{"formula": "Zn3Sr2BaO6", "sg": "No. 5", "xc": "rigid-ion Morse (force field)", "shear modulus (VRH average) [GPa]": 27.32, "Young's modulus E in the Hill approximation [GPa]": 73.52, "Poisson's ratio (Voigt–Reuss–Hill average)": 0.345, "longitudinal wave velocity of the polycrystalline aggregate [km/s]": 4.685, "polycrystalline transverse sound velocity [km/s]": 2.277, "Debye temperature from elastic constants [K]": 303.1}
{"formula": "Sc2HfLa6", "sg": "No. 12", "case": "C2/m chemical order, 67% hetero-pairs", "xc": "SevenNet-0 (machine-learned potential)", "shear modulus (VRH average) [GPa]": 4.37, "Young's modulus E in the Hill approximation [GPa]": 12.54, "maximum phonon frequency at Γ (simulation cell) [cm^-1]": 116.6, "ΔE vs. Immm order [meV/atom]": 0.571, "Poisson's ratio (Voigt–Reuss–Hill average)": 0.436, "longitudinal wave velocity of the polycrystalline aggregate [km/s]": 2.462}
{"formula": "Ni3Mg2Ba", "sg": "No. 123", "xc": "PET-OMat-S (machine-learned potential)", "shear modulus (VRH average) [GPa]": 11.01, "Young's modulus E in the Hill approximation [GPa]": 30.95, "single-crystal elastic constant C11 [GPa]": 55.63, "single-crystal elastic constant C12 [GPa]": 55.18, "single-crystal elastic constant C13 [GPa]": 42.20, "single-crystal elastic constant C33 [GPa]": 113.2}
{"formula": "TlAu4Ca5", "sg": "No. 123", "xc": "SevenNet-0 (machine-learned potential)", "shear modulus (VRH average) [GPa]": 14.48, "Young's modulus E in the Hill approximation [GPa]": 39.19, "single-crystal elastic constant C11 [GPa]": 65.16, "single-crystal elastic constant C12 [GPa]": 36.29, "single-crystal elastic constant C13 [GPa]": 35.88, "single-crystal elastic constant C33 [GPa]": 55.81}
{"formula": "Ni2Fe3Mn2", "sg": "No. 107", "xc": "MACE-MPA-0 (machine-learned potential)", "shear modulus (VRH average) [GPa]": 87.15, "Young's modulus E in the Hill approximation [GPa]": 220.6, "single-crystal elastic constant C11 [GPa]": 297.3, "single-crystal elastic constant C12 [GPa]": 37.82, "single-crystal elastic constant C13 [GPa]": 120.4, "single-crystal elastic constant C33 [GPa]": 265.7}
{"formula": "Zn4Pt4MgLi3", "sg": "No. 8", "xc": "PET-OMat-S (machine-learned potential)", "shear modulus (VRH average) [GPa]": 39.98, "Young's modulus E in the Hill approximation [GPa]": 106.2, "Poisson's ratio (Voigt–Reuss–Hill average)": 0.328, "longitudinal wave velocity of the polycrystalline aggregate [km/s]": 3.870, "polycrystalline transverse sound velocity [km/s]": 1.957, "Debye temperature from elastic constants [K]": 268.4}
{"formula": "TlSrO6I", "sg": "No. 149", "xc": "DFT-PBEsol", "shear modulus (VRH average) [GPa]": 33.89, "Young's modulus E in the Hill approximation [GPa]": 89.34, "single-crystal elastic constant C11 [GPa]": 169.4, "single-crystal elastic constant C12 [GPa]": 100.2, "single-crystal elastic constant C13 [GPa]": 47.29}
{"formula": "Co3Ni", "sg": "I4/mmm", "xc": "PET-OMat-S (machine-learned potential)", "shear modulus (VRH average) [GPa]": 95.04, "Young's modulus E in the Hill approximation [GPa]": 241.5, "single-crystal elastic constant C11 [GPa]": 246.0, "single-crystal elastic constant C12 [GPa]": 137.7, "single-crystal elastic constant C13 [GPa]": 141.3, "single-crystal elastic constant C33 [GPa]": 246.6}